First-principles data

r2SCAN meta-GGA predicts that an O atom (bonded to 5 Zn; 2.91 Å from the defect) at interstitial H (charge +1; as a hydroxyl; nearest metals Zn at 2.4 Å, Zn at 2.5 Å, Zn at 2.5 Å, Zn at 2.6 Å and Zn at 2.8 Å) in amorphous gallium zinc oxide with an atomic Ga:Zn ratio of 1:5 (remark: not checked against measurements; a learned potential made the glass; includes a lasting rearrangement of the glass; without the cell's charged background, about 0.2 eV higher per unit of positive charge; with the core hole its sign may differ) has an initial-state O 1s binding-energy shift (relative to its element's mean in the defect-free film) of 0.12 eV and an initial-state O 1s binding-energy shift (relative to the same atom without the defect) of 0.40 eV.
optB88-vdW on rev-vdW-DF2 geometries predicts that an ordered monolayer of the thiol C11H25NS (R-SH → RS* + H*, R = 11-aminoundecyl, H* on a surface anion) on bare SnO₂(110) in the rutile structure (3.11 molecules per nm², 2 per cell) (remark: this kind of calculation missed its lab check; sensitive to the slab's thickness; such changes were mostly too negative) has a change in work function on coating (the step in the vacuum level, with no band bending) of -1.22 eV.
ωB97M-V/C-PCM//B3LYP-D4 gives the aqueous cleavage of the Ge-H bond of Ge(SiH3)3-H (a cluster model of SiGe) by water (helped by H3PO4) (3 further explicit waters, etchant at 1 mol/L, direct path with no adduct) (remark: this method missed its lab check) a Gibbs energy of the reactant complex relative to the separated reactants (25 °C) of 45.0 kJ/mol, a Gibbs energy of the transition state relative to the separated reactants (Ge-O forms, Ge-H breaks and H transfer, 25 °C) of 152.9 kJ/mol and a Gibbs energy of the product complex relative to the separated reactants (25 °C) of 49.9 kJ/mol.
r2SCAN meta-GGA gives Al_Zn in sphalerite TeZn (charge +1, Td symmetry, atom: the defect's Al, with 4 Te as neighbours) an on-site force constant (stiffest axis, with all other atoms held) of 8.20 eV/Å², an on-site force constant (middle axis, with all other atoms held) of 8.19 eV/Å² and an on-site force constant (softest axis, with all other atoms held) of 8.18 eV/Å².
optB88-vdW//rev-vdW-DF2 predicts that SiCl4 adsorbed on Si-terminated tetragonal WSi2(112) precovered with 18.5 W per nm² (1.24 nm² cell) (remark: the same calculation in rev-vdW-DF2 missed its lab check on clean surfaces; an adsorbed state may be short-lived; it may split as it lands; the layer is metastable; it binds differently on the clean surface) has a change in adsorption energy from the clean surface (positive if weaker) of -0.89 eV.
PBEsol ΔSCF on r²SCAN+rVV10 geometries predicts that an F atom (bonded to C; one of 2 alike) of intact adsorbed CF2 on fully oxygen-covered TiN(111), with the O adatoms extending the N sublattice and a third of them carrying H (coverage 1.08 per nm²) (remark: its lab check passed, but had no case like this; an idealized termination; at best metastable, as a reacted form is lower) has a core-level F 1s binding energy (from the Fermi level, calibrated to one measured line) of 686.83 eV.
optB88-vdW//rev-vdW-DF2 gives Ni(CO)₄* → Ni(CO)₃* + CO* on the Ni/Si-terminated NiSi(111) surface with 7.8 preadsorbed Ni atoms/nm² (1.16 nm² cell) (remark: the same calculation in rev-vdW-DF2 missed its lab check on clean surfaces' barriers; the saddle is mainly another motion than the bond's breaking) an energy of the transition state relative to the gas-phase reactant of -2.54 eV.
rev-vdW-DF2 gives AlH(CH3)2 adsorbed on Al/Sc-terminated Al3Sc(111) precovered with 8.6 CH3 per nm² (1.16 nm² cell) (remark: this method missed its lab check on clean surfaces; an adsorbed state may be short-lived; it binds differently on the clean surface) a change in adsorption energy from the clean surface (positive if weaker) of 1.05 eV.
LAK on r²SCAN geometries predicts that an O atom (bonded to 3 Ga; 3.82 Å from the defect) at interstitial H (charge +1; as a hydroxyl; nearest metals Ga at 2.4 Å, Ga at 2.5 Å, Ga at 3.0 Å, Ga at 3.1 Å and Ga at 3.2 Å) in amorphous form of Ga₂O₃ (remark: such values missed their lab check; a learned potential made the glass) has a quadrupole coupling C_Q of ¹⁷O of 6.00 MHz.
r²SCAN+rVV10//rev-vdW-DF2 gives MoF₅ on Mo₃Si(110) with Si termination and an Mo precoverage of 17.7 per nm² (1.35 nm² cell) (remark: the same calculation in rev-vdW-DF2 missed its lab check on clean surfaces; may include the slab's own magnetism; an adsorbed state may be short-lived; it may split as it lands) an adsorption energy (negative if bound) of -6.59 eV.
HISS gives a Si vacancy near the SiO₂ interface on both polar faces of 4H-SiC (model 3) (0.6 Å into the 4H-SiC from interface 1, the Si face, (0001), of 4H-SiC against SiO2, at a site bonded to 3 C + 1 O, Fermi level at the VBM of 4H-SiC, against Si) (remark: one site in one model; the defect moves or rebonds away from this site; includes a wider rearrangement of the stack; its rebonding leaves an atom further out short of a bond; not checked against measurements) a formation energy (charge +2) of 3.89 eV.
r²SCAN with semicore states gives a Zn atom (bonded to 4 O at 1.92 to 2.15 Å) in a-In–Ga–Zn–O with cation ratio In:Ga:Zn = 1:3:2 (defect-free, quenched sample 6) (remark: such values missed their lab check; a learned potential made the glass; the sign means little, as η is near 1) a quadrupole coupling C_Q of ⁶⁷Zn of 24.9 MHz.
RPBE predicts that a single Bi adatom at a close-packed step of fcc Co(100) has a distance to the nearest Co atom (at the step's foot) of 2.75 Å, a Bader charge (at the step's foot) of 0.08 e and a magnitude of its Hirshfeld spin moment (at the step's foot) of 0.10 μB.
r²SCAN+rVV10 gives the etch step F2(g) → F (on a further H) + F (on the site's neighbour Si), with the surface's C-Si and C-H parted, which frees HF (the first reaction of F2 near the C-Si back bond of (*Si)3CH) on (000-1) face of 4H-SiC with one hydrogen atom bonded to every surface carbon atom (0.98 nm² cell) (remark: on the hexagonally stacked one of this polytype's two terraces; the path was followed in a higher electronic state) a change in the cell's outward dipole (with the products adsorbed, from the surface before the step) of -0.72 e Å.
PBEsol with a finer k-mesh on r²SCAN+rVV10 geometries gives a ferroelectric Pca2_1 Hf₀.₅Zr₀.₅O₂(001) film sandwiched between Mo(110) electrodes under short-circuit conditions (8 cation planes thick, ordered alloy, bcc Mo strained to fit the film, abrupt single-domain model, polarization counted from cubic fluorite, with Al in place of all the outermost cations and 1/2 O removed for each outermost cation at its top interface, at the bottom electrode) (remark: the same calculation in r2SCAN+rVV10 missed its lab check; includes any change in the interface's bonding) a change in the electron barrier on polarization switching (pointing away from the electrode minus toward it) of -0.01 eV.
LAK on r²SCAN geometries gives an O atom (bonded to 4 In; to 3 In without the defect; 2.67 Å from the defect) at an O vacancy holding two H (charge 0; as two H on metals; the missing O was bonded to 2 In and 1 Ga; nearest metals Ga at 1.9 Å, In at 2.0 Å, In at 2.1 Å, In at 3.4 Å and In at 3.8 Å) in amorphous indium gallium oxide with an atomic In:Ga ratio of 2:1 (remark: such values missed their lab check; a learned potential made the glass; the structure isn't a minimum in HSE06; includes a lasting rearrangement of the glass) a quadrupole coupling C_Q of ¹⁷O of 2.26 MHz.
r²SCAN+rVV10//rev-vdW-DF2 predicts that nitrogen adatom layer on the RuAl(110) surface exposing both aluminum and ruthenium (1.01 nm² cell) (remark: not checked against measurements; lies above a mixture of thinner and denser layers in rev-vdW-DF2; the slab's lower magnetic state isn't used) has a mean formation energy per adsorbate (8.9 per nm², against N2(g)) of -0.44 eV and a mean formation energy per adsorbate (9.9 per nm², against N2(g)) of -0.25 eV.
B3LYP-D4/C-PCM with no outer waters predicts that aqueous [Ce(C6H4NO2)(H2O)7]²⁺ (capped square antiprismatic, doublet, ligand bound by 1 carboxyl O and 1 ring N; ligand, in any protonation state: picolinate) has a O-H bond length of the most positive H of 0.970 Å, a zero-point energy of 678.9 kJ/mol and a coordination number of Ce of 9.
RPBE-D3//r²SCAN+rVV10 gives GaMe3 adsorbed on GaN(0001), with three Cl for every four top Ga atoms (coverage 0.95 per nm², reacted: split into GaC2H6Cl (with Cl from the surface, unbound) and CH3 (on Ga), 1 Ga-C bond opened) (remark: not checked against measurements; the slab has an unscreened polarization field; other products may be lower) a reactive adsorption energy from the gas (negative if exothermic) of -0.89 eV.
HSE06 on r²SCAN+rVV10 geometries predicts that B1-phase AlN with Mg occupying 6.25% and Mo occupying 2.08% of cation sites (stress-free, one quasi-random Al44Mg3MoN48 cell) (remark: the same calculation in r2SCAN+rVV10 missed its lab check) has an energy relative to the wurtzite phase of 243.4 meV per formula unit.
HISS gives V_O with NH added, near the amorphous HfO₂/amorphous In₂O₃ interface (0.6 Å into the amorphous In2O3 from interface 1) (remark: one site in one model; a metastable level in HSE06; the glass itself may hold the carrier; the passivant doesn't stay bonded at the defect; the defect moves or rebonds away from this site; includes a wider rearrangement of the stack; the same calculation in HSE06 missed its lab check) a transition level above valence band of amorphous In2O3 (+5/+4) of 2.05 eV.
TASK predicts that O-site N with added F close to the a-Al₂O₃/a-InGaZnO₄ interface (2.5 Å into the amorphous InGaZnO4 from interface 1) (remark: one site in one model; a metastable level in HSE06; the glass itself may hold the carrier; the same calculation in HSE06 missed its lab check) has a transition level above valence band of amorphous InGaZnO4 (0/-1) of 0.23 eV.
r2SCAN meta-GGA predicts that decohesion at a (111) layer of platinum atoms substituting for rhodium in Rh (Fm-3m) (4.0 Pt per nm² or 1 per 4 primitive cells of the plane, neutral cell, cut between atomic planes 2.19 Å apart) (remark: not checked against measurements; r2SCAN probably overstates the clean faces' magnetism) has a relaxed work of separation (both faces together) of 4.30 J/m².
rev-vdW-DF2 gives the reaction Al(N(CH3)2)2Cl* → Al(N(CH3)2)2* + Cl* on Al/Cu-terminated θ-CuAl2(101) a Al-Cl distance in the transition state (breaking bond) of 3.03 Å, a magnitude of the transition state's imaginary frequency (rigid slab) of 64 cm-1, a net Bader charge on the adsorbate in the transition state of -0.41 e and a zero-point correction to the forward barrier of -0.05 eV.
r2SCAN meta-GGA predicts that O-deficient site (V_O) with added H close to the a-La₂O₃/a-SiO₂ interface (6.1 Å into the amorphous La2O3 from interface 1) (remark: one site in one model; a metastable level in HSE06; the passivant doesn't stay bonded at the defect; includes a wider rearrangement of the stack; its depth differs with its charge; the same calculation in HSE06 missed its lab check) has a transition level above valence band of amorphous La2O3 (+2/+1) of 1.66 eV.
RPBE//rev-vdW-DF2 gives the reaction TiCpCl3* + SiH3* → TiCpCl2* + SiH3Cl* on Si/Ti-terminated Ti5Si3(0001) (remark: this method puts whole depositions too far uphill; the program warned about an electronic state; an adsorbate's ring lies on the surface, and has nearly left its metal) a reaction energy (each species adsorbed separately) of -0.46 eV.
DD-RSH-CAM gives interstitial Li in rhombohedral BaTiO3 (R3m) (remark: a lower state may be missing; not converged with the cell's size; this method missed its lab check on levels) a zero phonon line (hole capture at charge 0) of 4.01 eV, a relaxation energy (hole capture at charge 0) of 1.22 eV, a mean phonon energy (hole capture at charge 0) of 80 meV, a lower bound on the Huang Rhys factor (hole capture at charge 0) of 15.2, a classical barrier to nonradiative capture (hole capture at charge 0) of 1.59 eV and an emission peak if radiative (hole capture at charge 0) of 2.79 eV.
r2SCAN meta-GGA gives a nearest-neighbor V_O–P_Ge pair in α-quartz GeO₂ (charge -1, C1 symmetry, local vibrational mode: the 3rd highest of 7, mostly of atoms other than the defect's P, in a phonon gap) a share of the mode's kinetic energy (on an O 1.58 Å from the defect's P) of 0.61, a share of the mode's kinetic energy (on an O 1.59 Å from the defect's P) of 0.10, a share of the mode's kinetic energy (on the defect's P) of 0.09, a share of the mode's kinetic energy (on a nearby Ge) of 0.07, a share of the mode's kinetic energy (on an O 1.48 Å from the defect's P) of 0.06 and a share of the mode's kinetic energy (on an O 1.55 Å from the defect's P) of 0.02.
r²SCAN+rVV10 predicts that an (010)-oriented 180° domain boundary in polar orthorhombic Hf₀.₈₇₅Zr₀.₁₂₅O₂, space group Pca2_1 (with the tetragonal pattern reversed and the polar layers in register, which is locally Pbca, one random arrangement of 168 sites) (remark: not checked against measurements) has a mean barrier for the wall to move one step, held flat (with oxygen staying in its cation tetrahedron) of 637 mJ/m².
HSE06-D3(BJ)//r²SCAN+rVV10 predicts that the reaction N-Ta(NMe2)4* + N2H4 → N-Ta(NMe2)3(NHNH2)* + HNMe2 (co-reactant's ligand exchange; following N-H* + Ta(NMe2)5 → N-Ta(NMe2)4* + HNMe2; the grafted Ta is bonded to one NH of the surface) on β-Si3N4(0001) with 6.0 NH2 and 6.0 NH per nm² (1.50 nm² cell) has a lowest unoccupied level of the slab (after the step, with any gaseous product gone, relative to vacuum) of -0.72 eV.
r²SCAN+rVV10 gives a neutral Ge atom on Ga's site in clean cation-polar (A) GaAs(111)-2×2 surface (1.66 nm² cell) a mean length of the Ge atom's bonds to the host (in the top atomic layer) of 2.56 Å, a mean length of the Ge atom's bonds to the host (in the third atomic layer) of 2.48 Å and a mean length of the Ge atom's bonds to the host (in the fifth atomic layer) of 2.48 Å.
LDA on PBEsol geometries predicts that randomly placed Ti atoms on Cu sites in Cu (Fm-3m) (5.8 per 100 lattice sites) has a density of states at the Fermi level of 0.43 states/(eV atom).